Calculated properties

At the r²SCAN level, orthorhombic RuV5 (space group Cmmm, No. 65) (-1.5% (100) biaxial strain) shows a lattice constant a of 4.306 Å, a lattice constant b of 8.811 Å, a lattice constant c of 4.104 Å, a density of 7.588 g/cm³, a mean distance to the nearest neighbour of 2.519 Å and a shortest distance from V to its first shell of neighbours of 2.507 Å.
At the r²SCAN+D3(BJ) level, monoclinic CdPSeTe2 (space group C2/m, No. 12) (remark: without LO-TO splitting) shows a highest zone-center phonon of 435 cm⁻¹.
At the PET-MAD-S 1.6 (machine-learned potential) level, tetragonal Br2Cl4Fr2NaSc (space group I4/mmm, No. 139) shows a volume of 31 Å³ per atom.
According to PBEsol, rhombohedral GeSb2Se2Te2 (space group R-3m, No. 166) (-2% (10-10) biaxial strain) has a density of states within about 0.2 eV of the Fermi level of 0.177 states/eV per atom, an energy relative to the unstrained cell of 6.316 meV/atom and a mean in-plane stress, positive in tension of -1.696 GPa.
At the rSCAN level, Sc3RbCu2O6 (space group C2/m) shows an electron effective mass of 0.66 electron masses.
At the r²SCAN level, tetragonal CNRu2W2 (space group I-4m2, No. 119) shows a density of 13.82 g/cm³, a mean distance to the nearest neighbour of 2.051 Å, a lattice constant a of 4.220 Å, a lattice constant c of 8.037 Å and a mean distance from the Ru site to its 3 nearest neighbours of 2.123 Å.
According to r²SCAN, L21 Co2MnSn (strained +1.12% in shear between [110] and [001]) (remark: without LO-TO splitting) has a highest zone-center phonon of 254 cm⁻¹.
According to HSE06, tetragonal ordered Rb0.5Na0.5MgSb (space group P4mm, No. 99) has a calculated band gap of 1.5 eV.
According to r²SCAN, cubic Ba4Po3S (space group Pm-3m, No. 221) has a density of 5.747 g/cm³, a mean distance to the nearest neighbour of 3.521 Å, a lattice constant a of 7.042 Å and a mean distance from the Ba site to its 6 nearest neighbours of 3.521 Å.
According to LDA, tetragonal Cl2K4O (space group I4/mmm, No. 139) has a formation energy of -1.9 eV per atom.
At the HSEsol level, monoclinic CrCuTe4 (space group P2/m, No. 10) (-3% (100) biaxial strain) shows a magnetic moment of 0.5 μB per atom.
According to r²SCAN, hexagonal yttrium disilicide (uniaxial strain ∥ [1-100]: +3.6%) (remark: without LO-TO splitting) has a highest zone-center phonon of 440 cm⁻¹.
At the PET-OMat-S (machine-learned potential) level, Hg2Zn3S4Se (space group Imm2) shows a lowest optical phonon at the zone centre (negative if imaginary) of 25.94 cm⁻¹, a mean lattice thermal conductivity at 300 K of 2.042 W/(m K) and a mean lattice thermal conductivity at 300 K with a single isotope of each element of 2.075 W/(m K).
At the OFR2 level, orthorhombic cadmium orthosilicate (space group Pbam, No. 55) shows a formation energy of -1.7 eV per atom.
According to DD-RSH-CAM, GaAl2PAs2 (space group I-4m2) (+1.2% biaxial strain in the (001) plane) has a calculated band gap of 2.0 eV.
According to HSE06, cubic elpasolite cesium sodium yttrium fluoride has a calculated band gap of 9.1 eV.
According to LDA, BeMgSi2P4 (space group I-4) (remark: doubtful: it includes the strain energy of another functional's geometry) has a formation energy of -0.4 eV per atom.
According to MACE-MPA-0 (machine-learned potential), tetragonal GdSSn (space group P4/nmm, No. 129) has a lowest optical phonon at the zone centre (negative if imaginary) of -55.00 cm⁻¹.
According to PBEsol, hexagonal AlHf4N2Zn (space group P-6m2, No. 187) has a density of states within about 0.2 eV of the Fermi level of 0.301 states/eV per atom, a shear modulus (Hill average) of 106.0 GPa, a Young's modulus (Hill average) of 260.6 GPa, an elastic constant C11 of 305.7 GPa, an elastic constant C12 of 82.84 GPa and an elastic constant C13 of 102.6 GPa.
According to rVV10, W3S5Se (space group P3m1) has a lowest optical phonon at the zone centre (negative if imaginary) of 19.86 cm⁻¹.
According to PET-OMAD-S (machine-learned potential), LiTiRhSn (space group F-43m) has a bulk modulus of 131 GPa.
At the r²SCAN level, orthorhombic chromium monoboride (strained +2.25% in shear between [001] and [010]) shows a lowest optical phonon at the zone centre (negative if imaginary) of 287.1 cm⁻¹.
At the PBEsol level, Ag4Br3I (space group Pm-3m) shows a formation energy of -0.4 eV per atom.
According to r²SCAN, rhombohedral MoV6 (space group R-3, No. 148) (remark: without LO-TO splitting) has a highest zone-center phonon of 257 cm⁻¹.